Computed values

Within r²SCAN, Au3Fe4Pt9 (P4/mmm, tetragonal) (remark: the magnetic order is undecided) is found to have a total magnetic moment per atom of 1.05 Bohr magnetons per atom.
AuBiYb (P63mc, hexagonal) was studied in r2SCAN+rVV10, where its total magnetic moment per atom equals 0.00 Bohr magnetons per atom.